Crystal; Case; Functional; Remark; Lower limit of log10 of the uptake rate on oxidised Cu over that on SiO2 (150 °C); Upper limit of log10 of the uptake rate on oxidised Cu over that on SiO2 (150 °C)
Cu with native oxide, represented by Cu2O(100) bearing 5.6 bridging OH/nm², compared to a-SiO2 bearing 4.1 OH/nm²; initial uptake of bis(acetylacetonato)dicarbonylruthenium with no inhibitor, precursor at 10 Pa; transition-state theory on r2SCAN+rVV10 (no better than guessing on published processes); "this method missed its lab check on sticking probabilities; first steps on ideal surfaces, not a film's selectivity; one patch of a glass that a learned potential made; the limits are for a further step that takes 1 s or no time; the slab has a lower form; this approach missed its lab check on selectivity; uptake on SiO2 is rough; uptake on oxidised Cu is rough"; -3.5; 1.6